- K2Na5 [C2/c]: r2SCAN magnetic moment per atom 0.0 μ_B/atom
- CaMg15Te8S8 [C2]: HSEsol magnetic moment per atom 0.0 μ_B/atom
- YAlSe3 [Pm, No. 6]: rev-vdW-DF2 magnetic moment per atom 0.0 μ_B/atom
- Li4HfTe4 [I-42m, No. 121]: r2SCAN+rVV10 magnetic moment per atom 0.0 μ_B/atom